Within r²SCAN with HSE06 band edges, a magnesium atom occupying an indium lattice site (Mg_In) in AlInN₂ [#26] (chemical potentials set by the host's decomposition products) (remark: further charges may be stable) is found to have a formation energy with Fermi level at valence band top (charge 0) of 1.53 eV and a formation energy with Fermi level at valence band top (charge -1) of 2.12 eV. A missing oxygen atom (v_O) in K2NiF4-type strontium orthostannate [#139] (4e position (0, 0, 0.16), grown under conditions most conducive to this defect) was studied in r²SCAN with HSE06 band edges (remark: further charges may be stable), where its formation energy with Fermi level at valence band top (charge +2) equals -4.11 eV, its formation energy with Fermi level at valence band top (charge +1) equals -1.22 eV and its formation energy with Fermi level at valence band top (charge 0) equals 1.54 eV. A lithium atom occupying a beryllium lattice site (Li_Be) in kesterite SnBeCu₂Se₄ (Δμ at the growth limit of lowest defect ΔHf) was studied in r²SCAN with HSE06 band edges, where its formation energy with Fermi level at valence band top (charge 0) equals 0.80 eV and its formation energy with Fermi level at valence band top (charge -1) equals 0.89 eV. Ba vacancy in BaSr2O3 [Immm] (in the growth that favours it most) was studied in r²SCAN with HSE06 band edges, where its formation energy with Fermi level at valence band top (charge +1) equals 3.06 eV, its formation energy with Fermi level at valence band top (charge -1) equals 3.27 eV and its formation energy with Fermi level at valence band top (charge -2) equals 4.22 eV.